How well do first-principles methods describe KVS2O8 (R-3)?

Lattice constant a: calculated: r2SCAN meta-GGA 4.803 Å; DFT (PBEsol) 4.792 Å | lab: 4.781 Å (single crystal, 143 K)
Lattice constant c: calculated: DFT (PBEsol) 24.21 Å; r2SCAN meta-GGA 23.69 Å | lab: 23.545 Å (single crystal, 143 K)